DFT results

When the band of the Si-O stretch of OH bonded to Si (mixed with the bend of OH bonded to Si; motion of the slab's own bonds; the higher in wavenumber of 2 such; one mode per cell) at the reacting site before the step O-H* + Ir(MeCp)(chd) → O-Ir(chd)* + MeCpH (chd = 1,3-cyclohexadiene) on α-cristobalite SiO2(101) with 4.9 single silanols per nm² (1.6 nm² cell) is calculated with rev-vdW-DF2, the mean length of the stretching bonds is 1.644 Å.
We ran HSE06 hybrid DFT on defect complex of an oxygen vacancy and an added nitrogen atom near the a-SiO2/a-InGaZnO4 heterointerface (3.1 Å into the amorphous InGaZnO4 from interface 2) (remark: one site in one model; this method missed its lab check) and found that its isotropic N-14 hyperfine coupling of the atom with the most spin (charge state 0) is 30.0 MHz.
We ran r2SCAN meta-GGA on a metal with a share of the trapped electrons at interstitial H (charge -1; with two electrons trapped on metals) in amorphous oxide with a metal composition of In:Ga:Zn = 1:3:6 (remark: such values missed their lab check; a learned potential made the glass; some sites may ionize in a larger cell; most sites include a lasting rearrangement of the glass; most sites are probably less stable than at charge +1) and found that its size of the quadrupole coupling C_Q of ⁶⁷Zn (mean over 29 sites where that is Zn) is 20.5 MHz, its size of the quadrupole coupling C_Q of ⁶⁷Zn (lowest of 29 sites where that is Zn) is 6.9 MHz, its size of the quadrupole coupling C_Q of ⁶⁷Zn (highest of 29 sites where that is Zn) is 41.2 MHz and its scatter (1σ) of the size of the quadrupole coupling C_Q of ⁶⁷Zn (over 29 sites where that is Zn) is 7.7 MHz.
When an In atom (bonded to 5 O at 2.08 to 2.24 Å) in non-crystalline In-Ga oxide of metal composition In:Ga = 1:2 (defect-free, quenched sample 5) is calculated with LAK on r2SCAN geometries (remark: such values missed their lab check, which had only other elements; a learned potential made the glass), the quadrupole coupling C_Q of ¹¹⁵In is -141 MHz.
We ran PBE0-D3(BJ) on r2SCAN+rVV10 geometries on the reaction Ta-O + H2S → Ta-SH + H-O of one molecule with one Ta-O bond in amorphous Ta2O5 (at one 1.84 Å bond picked for a low transition state, with the attacked Ta bonded to 6 O, and the leaving O to 2 Ta at an angle of 141° to the bond) (remark: barely checked against measurements; a learned potential made the glass; other bonds change too; probably about 0.2 eV too low, to judge by coupled cluster on molecules; the search is unsure in glasses with a metal; the attacked bond doesn't fully break; a higher saddle may lie on the way) and found that its transition-state energy (relative to the free gas and the empty glass) is 0.69 eV.
When one H atom captured in an O vacancy in a-InAlZnO_x (In:Al:Zn = 3:1:2) (mean over sites) is calculated with HSE06 hybrid DFT (remark: a learned potential made the glass; not checked against measurements; the RPA puts such levels lower in energy; some of its traps are shallow in r2SCAN, and may ionise in a larger cell; at some sites another trap is over 1 eV lower), the transition level below conduction band (+1/-1) is -0.62 eV and the transition level below conduction band (+1/-1, after any downhill hop at each charge) is -0.80 eV.
When an extra Au atom in organosilicate glass (SiCOH) with CH2 as a quarter of its bridges (charge 0, mean over cells' lowest sites) is calculated with HSE06 on r2SCAN geometries (remark: not checked against measurements; the glass is a bond-switching model), the solution energy (against a free Au atom) is 0.05 eV.
When SiHCl3* → SiHCl2* + Cl* on Si-terminated C54-TiSi2(111) with preadsorbed CH3 at 8.8 nm⁻² (1.36 nm² cell) is calculated with harmonic transition-state theory on RPBE//rev-vdW-DF2 (remark: the surface itself rearranges; the layer rearranges into a higher form than its reference, and a lower one may exist; may include a further rebuilding of the surface; a lower path may have been missed; may be too fast, as any rise to the separated fragments isn't counted; the reactant is unbound in this method, so this means little), the log10 of the forward rate constant in s⁻¹ (200 °C) is -19.9, the log10 of the forward rate constant in s⁻¹ (300 °C) is -14.3 and the log10 of the forward rate constant in s⁻¹ (400 °C) is -10.4.
When the As_Ga defect near the Al2O3/In0.5Ga0.5As(001) interface with cation termination (3.1 Å into the In0.5Ga0.5As from interface 1, the upper cation-terminated (001) face of In0.5Ga0.5As against Al2O3, at a site bonded to 4 As) is calculated with r2SCAN meta-GGA (remark: one site in one model; the defect moves or rebonds away from this site; the same calculation in HSE06 missed its lab check), the effective correlation energy U (charge +1) is 0.28 eV and the effective correlation energy U (charge 0) is 0.91 eV.
We ran rev-vdW-DF2//r2SCAN+rVV10 on the reaction Ga(CH3)3(g) + NH2* → NH(Ga(CH3)2)* + CH4(g) (exchange with a surface group; the two bonds swap partners) at a surface Ga atom on otherwise clean GaN(10-10) (a neighbouring N bears H, 1.32 nm² cell) (remark: not checked against measurements; a higher saddle may lie on the way; the saddle covers only a later part of the step; the saddle covers only part of the step) and found that its reverse barrier (from the adsorbed products) is 0.33 eV.
When Zr on Ir's site in IrSi (Pnma) is calculated with r2SCAN meta-GGA (remark: not checked against measurements; may not be converged with the cell's size), the solution energy (against bulk Zr and bulk Ir) is 0.54 eV.
When an N atom (bonded to 2 C and Hf, and to Cu of the surface; one of 2 alike) of intact adsorbed Hf(NEtMe)4 on clean Cu(111) (coverage 0.67 per nm²) is calculated with RPBE ΔSCF on r2SCAN+rVV10 geometries (remark: not checked against measurements), the core-level N 1s binding-energy shift (relative to N bonded to 2 C and Hf in gaseous Hf(NEtMe)4, after adding the adsorbate-free surface's work function) is 0.06 eV.
When vanadium (V, which isn't a vacancy) on Ge's site in rutile GeO2 (P42/mnm) (charge 0, spin 1/2, about D2h symmetry, nucleus: O with 2 Ge at 1.88 Å and 1 V at 1.92 Å, 1.92 Å from the atom with the most spin, mean of 2 alike) is calculated with DD-PBE0 on HSE06 geometries, the isotropic ¹⁷O hyperfine coupling a is 4.41 MHz, the axial ¹⁷O hyperfine coupling b (A∥ = a + 2b) is 0.79 MHz, the quadrupole coupling eQVzz/h of ¹⁷O is 6.20 MHz and the net spin on the atom (in its Voronoi cell) is -0.013 electrons.
We ran LAK on r2SCAN geometries on an O vacancy holding one H (charge 0; as H on metal; the missing O was bonded to 2 In and 1 Zn; nearest metals In at 1.9 Å, Zn at 2.0 Å, In at 2.5 Å, Ga at 3.3 Å and In at 3.5 Å) in amorphous oxide with a metal composition of In:Ga:Zn = 3:1:1 (remark: not checked against measurements; a learned potential made the glass; it may ionize in a larger cell; this form is never the stable one in HSE06) and found that its standard deviation of the whole ESR pattern from In, Ga and H hyperfine splittings is 386.8 mT, its standard deviation of the whole ESR pattern from In, Ga and H hyperfine splittings (without the nucleus that adds most) is 26.5 mT and its participation ratio of the spin (as a share of a cell of about 170 atoms) is 0.038.
When an O atom (bonded to 4 In; 3.58 Å from the defect) at interstitial H (charge +1; as a hydroxyl; nearest metals In at 2.8 Å, In at 2.9 Å, In at 2.9 Å, In at 3.0 Å and In at 3.0 Å) in amorphous oxide with a metal composition of In:Ga:Zn = 10:1:1 is calculated with HSE06 on r2SCAN geometries (remark: such values missed their lab check; a learned potential made the glass; includes a lasting rearrangement of the glass), the quadrupole coupling C_Q of ¹⁷O is 2.35 MHz.
When a C atom (in a molecule with no bond to the surface; bonded to 2 H, C and Si) of intact adsorbed (3-aminopropyl)triethoxysilane on hydroxylated (0001) surface of α-Al2O3 with a bridging OH density of 15.3 nm⁻² (coverage 0.73 per nm²) is calculated with r2SCAN on r2SCAN+rVV10 geometries, the Bader charge of C (ground state) is -0.74 e, the Bader charge of C (with the core hole, counting its charge) is -1.41 e and the adsorbate's gain of Bader electrons with the core hole (which overstates the charge transfer) is 0.07.
We ran RPBE ΔSCF on r2SCAN+rVV10 geometries on an O atom (bonded to H and C, and to Al of the surface) of intact adsorbed iPrOH on clean Al(111) (coverage 0.91 per nm²) (remark: not checked against measurements) and found that its core-level O 1s binding-energy shift (relative to O bonded to H and C in gaseous iPrOH, after adding the adsorbate-free surface's work function) is -0.52 eV.
When the gas-phase reaction Ti(OH)(OMe)3 → Ti(OH)(OMe)2 + OMe is calculated with a collision-limit estimate on ωB97M(2)//PBE0-D3(BJ) (remark: not checked against measurements), the log10 of an upper bound on the high-pressure rate constant in s⁻¹ (200 °C) is -24.3.
We ran rev-vdW-DF2 on substitutional Pd at the W site 1.2 Å below the Si-terminated (112) surface of tetragonal WSi2 (remark: this method missed its lab check on pure metals) and found that its substitution energy (Pd taken from solid Pd, W returned to solid W) is 0.30 eV and its segregation energy (from the like site 5.1 Å deep, negative if this site is favored) is -0.89 eV.
When the reaction Ru(C2H5)Cp(CO)2* → Ru(C2H5)Cp(CO)* + CO* on Ru(0001) precovered with 10.1 O per nm² (1.59 nm² cell) is calculated with harmonic transition-state theory on optB88-vdW//rev-vdW-DF2 (remark: the same calculation in rev-vdW-DF2 missed its lab check on clean surfaces' barriers; any barrier to entering the layer is left out; may be too fast, as any rise to the separated fragments isn't counted), the log10 of the reaction probability per collision from the gas (300 °C, if the layer doesn't block it) is 0.0.
We ran HSE06 on r2SCAN geometries on an O atom (bonded to 1 In and 3 Zn; 3.36 Å from the defect) at interstitial H (charge +1; as a hydroxyl; nearest metals Zn at 2.3 Å, Zn at 2.5 Å, Zn at 2.5 Å, Zn at 2.5 Å and In at 2.6 Å) in amorphous In-Zn oxide (In:Zn = 1:3) (remark: such values missed their lab check; a learned potential made the glass) and found that its quadrupole coupling C_Q of ¹⁷O is 3.71 MHz.
When an In atom (bonded to 5 O and 1 H; to 6 O without the defect; 2.13 Å from the defect) at an O vacancy holding one H (charge +1; as H on metal; the missing O was bonded to 2 In and 2 Zn; nearest metals Zn at 1.9 Å, In at 2.1 Å, In at 2.2 Å, Zn at 2.3 Å and Zn at 3.0 Å) in non-crystalline In-Zn oxide of metal composition In:Zn = 1:1 is calculated with LAK on r2SCAN geometries (remark: such values missed their lab check, which had only other elements; a learned potential made the glass; the sign means little, as η is near 1), the quadrupole coupling C_Q of ¹¹⁵In is 143 MHz.
We ran DFT (PBEsol) on rock salt-type GaN:Zn,Sn (12.5% Zn, 12.5% Sn, relative to all cations) (stress-free, one quasi-random Ga36Zn6Sn6N48 cell) (remark: the same calculation in r2SCAN+rVV10 missed its lab check) and found that its energy relative to the wurtzite phase is 709.4 meV per formula unit.
When S_As-Ga_As in zinc-blende GaAs (in its lowest form at each charge) is calculated with r2SCAN meta-GGA, the transition level above valence band (0/-1) is 0.33 eV, the pressure coefficient of the transition level's height above the valence band (0/-1) is 3 meV/GPa and the pressure coefficient of the transition level's depth below the conduction band (0/-1) is 107 meV/GPa.
We ran PBEsol + Landauer transport on Co substituting for Al at the Σ7 (321)[-111] symmetric tilt grain boundary in CsCl-type RuAl (1.0 solute atoms per nm²) (remark: the same calculation in r2SCAN missed its lab check on pure metals' clean boundaries; what a magnetic solute adds depends strongly on the functional; may not be converged) and found that its specific resistance of one spin channel alone (spin up) is 2.02 fΩ m² and its specific resistance of one spin channel alone (spin down) is 2.06 fΩ m².
We ran r2SCAN meta-GGA on KTaO3 (Pm-3m) (cubic perovskite structure, in tension along [111], other stresses relaxed) (remark: run without spin, though a magnetic state lies lower at the highest stress; past the first instability in r2SCAN) and found that its transverse strain (along [1-10], at 45% tensile strain) is -6.4 %, its transverse strain (along [1-10], at 47.5% tensile strain) is -6.5 %, its transverse strain (along [1-10], at 50% tensile strain) is -6.7 %, its transverse strain (along [1-10], at 52.5% tensile strain) is -6.8 %, its transverse strain (along [1-10], at 55% tensile strain) is -6.9 % and its transverse strain (along [1-10], at 57.5% tensile strain) is -7.2 %.
We ran r2SCAN meta-GGA on vanadium (V, which isn't a vacancy) on Mg's site in MgO (Fm-3m) (in its lowest form at each charge) (remark: not checked against measurements) and found that its relaxation volume (charge 0) is 1.8 Å³.
When an ordered monolayer of the sulfonic acid C8H18O3S (R-SO3H → RSO3* + H*, R = octyl, H* on a surface anion) on bare tetragonal SrTiO3(001), SrO-ended is calculated with optB88-vdW on rev-vdW-DF2 geometries (remark: not checked against measurements; a small difference, which magnifies errors), the reaction energy per added molecule (on going from 2.20 to 3.30 per nm², negative if favourable) is -3.7 eV and the reaction energy per added molecule (on going from 3.30 to 4.95 per nm², negative if favourable) is -2.9 eV.
We ran HSE06 on r2SCAN geometries on interstitial Sb in amorphous SiBCN containing 8% H (charge +4, Fermi level at mid-gap, mean over cells' lowest sites) (remark: not checked against measurements; the glass is a bond-switching model; the guest binds to a flaw of the glass in some cells; the glass settled further in some cells) and found that its solution energy (against a free Sb atom) is 2.84 eV.
When gaseous Pt(C2H5)(CH3)2Cp is calculated with ωB97X-D3(BJ), the dipole moment is 1.16 D.
We ran TASK on an O vacancy complexed with NH near the amorphous HfO2/monolayer WS2 interface (1.1 Å into the amorphous HfO2 from interface 1) (remark: one site in one model; one charge is only metastable; the glass itself may hold the carrier; the passivant doesn't stay bonded at the defect; the same calculation in HSE06 missed its lab check) and found that its transition level above valence band of monolayer WS2 (+3/+2) is -0.77 eV.
We ran r2SCAN+rVV10//rev-vdW-DF2 on the reaction Co(acac)3* → Co(acac)2* + acac* on Co/Si-terminated CoSi(100) precovered with 14.1 Si per nm² (1.56 nm² cell, acac: acetylacetonate) (remark: the same calculation in rev-vdW-DF2 missed its lab check on clean surfaces' barriers; the surface itself rearranges; the energy of spin polarization is rev-vdW-DF2's; the slab's lower magnetic state isn't used) and found that its activation barrier from the adsorbed reactant is 0.51 eV.